Calculated properties

Formula	System	Method	Remark	Largest kinetic energy acquired by a recoiling Si atom of the target [eV]	Largest kinetic energy acquired by a recoiling O atom of the target [eV]	Largest kinetic energy acquired by a recoiling H atom of the target [eV]	Largest kinetic energy acquired by a recoiling Cl atom of the target [eV]
(0001) face of α-quartz SiO2 bearing 9.7 geminal Si–OH per nm², after 2.8 HCl per nm² were added	one impact of a neutral 25 eV Ar atom, incident along the normal, on a line that passes 1.88 Å from Cl 2.1 Å above the top and 0.48 Å from H 0.6 Å above the top, slab at 0 K	r2SCAN molecular dynamics	the total energy wasn't well conserved; one trajectory, not a mean	1.44	7.50	0.75	2.37